[TM] C₁₀H₂₄P₂O₄ [C2/m], uniaxial strain ε = +1% along [001]: calculated minimum direct band gap = 3.392 eV
[vdW-DF-C09] Pb₇Se₃Te₄ [R3̄m], 29% unlike-species pairs, R3̄m ordering (remark: doubtful: it includes the strain energy of another functional's geometry): formation energy from the elements = -0.49 eV atom⁻¹
[HSE06 hybrid DFT] Ti₅Ta [P6̄2m]: N(E) within ~0.2 eV of EF = 0.941 states/eV per atom, Voigt–Reuss–Hill shear modulus = 45.76 GPa, Hill Young's modulus EH = 123.7 GPa, elastic stiffness constant C11 = 196.1 GPa, elastic stiffness constant C12 = 134.4 GPa, elastic stiffness constant C13 = 80.33 GPa
[r2SCAN meta-GGA] TaFeNi₂ [I4/mmm]: magnetic moment = 0.55 μB per atom
[r2SCAN meta-GGA] ordered Cd₀.₂₅Hg₀.₅Zn₀.₂₅S [P3m1] (remark: without LO-TO splitting): highest phonon wavenumber at q = 0 (without LO–TO splitting) = 322 1/cm
[PBEsol+DMFT] Ru2CoPt4Ag [P4/mmm]: maximum long-time d-shell magnetic moment in the paramagnetic phase = 1.376 μB, largest instantaneous d-electron local moment = 1.861 μB, mass enhancement m*/m = 2.035
[r2SCAN+D4] C₁₀H₄Br₂N₄S₄ [P2₁/c], at 1 GPa: calculated minimum direct band gap = 1.392 eV
[MACE-MPA-0 (machine-learned potential)] W₄Ru₂CoCu [Amm2], uniaxial strain ε = -2% along [001]: energy difference ΔE with respect to the unstrained lattice = 4.833 meV per atom, uniaxial stress (tension positive) = -5.446 GPa
[BEEF-vdW] CsCl-type VRu: elastic stiffness constant C44 = 100.0 GPa, Hill-averaged Poisson ratio = 0.356, polycrystalline longitudinal sound velocity = 6.159 km/s, aggregate shear-wave velocity VS = 2.910 km/s, Debye temperature from elastic constants = 408.1 K
[TASK] ordered W₀.₅Mo₀.₅O₃, ultrathin sheet, biaxial strain ε∥ = +0.8% (remark: doubtful): electron affinity χ = 6.48 eV
[EAM (force field)] AuPd4 [R-3m]: bulk modulus = 185 GPa
[r2SCAN meta-GGA] CdSc₂SiO₆ [R3]: electron band mass = 0.63 m0
[r2SCAN meta-GGA] Fr2NaLiS2 [P-4m2]: electron band mass = 0.26 m0
[r2SCAN meta-GGA] Cu₂SiSe₃ [Cc]: calculated minimum direct band gap = 0.695 eV
[r2SCAN meta-GGA] InAl₄P₄N [Imm2]: Voigt–Reuss–Hill shear modulus = 52.76 GPa, Hill Young's modulus EH = 134.3 GPa, Hill-averaged Poisson ratio = 0.273, empirical-model Hv = 7.967 GPa, polycrystalline longitudinal sound velocity = 7.345 km/s
[SevenNet-l3i5 (machine-learned potential)] Zr3Pd3Al2Ga [Ama2] (remark: doubtful: it relaxed to a cell whose proportions differ from the given one's by over 8%): volume per atom = 18.0 A^3/atom